| Formula | Symmetry | Functional | Plasma frequency of the Drude term [eV] |
|---|---|---|---|
| η-Ti₃N₂ | - | r²SCAN+rVV10, from the optical spectrum | 2.84 |
| CaY2Zn4Ge2 | P-3m1 | r²SCAN, from the optical spectrum | 3.39 |